Calculated properties

According to rev-vdW-DF2, C2* on Ru(0001) has a shortest bond from adsorbate C to surface Ru of 2.02 Å and a C-C bond length within the adsorbate of 1.38 Å.